| Compound | Symmetry | System | Method | Result |
|---|---|---|---|---|
| Mg$_{4}$H$_{2}$O$_{5}$ | P$\bar{3}$m1 | - | PBE+D3(BJ) | cell length a 3.021 Å; c 11.89 Å |
| HfTiC2 | R-3m | (11-20) surface, 9.6 Å film | MACE-MPA-0 (machine-learned potential) | surface energy 3.21 J m-2 |
| ordered Ga$_{0.5}$Al$_{0.5}$N | - | slab cut parallel to the (110) plane, thickness ≈ 8 Å, indexed as {100} in the underlying cubic cell, B substituted for the outermost Al | DFT (PBEsol) | near-Fermi-level density of states (DOS, window half-width ≈ 0.2 eV) 0.106 states/eV per atom |
| ordered Sn$_{0.5}$Ge$_{0.25}$Si$_{0.25}$ | P3m1 | Sn-site Bi (next to 4 Sn), with 25% bismuth | DFT (PBEsol) | near-Fermi-level density of states (DOS, window half-width ≈ 0.4 eV) 0.361 states/eV per atom |